crystal, space group, system, functional, remark, result
Sc₅GaN₆, "P-3m1, No. 164", "neutral V_N (site 3 of 3), 48-atom cell, μi = μi(pure element)", PBEsol, doubtful, energy of formation 2.09 eV
Sb2OS2, C2/m, "sheet, 1 layer", optB88-vdW, -, CBM depth below vacuum 3.56 eV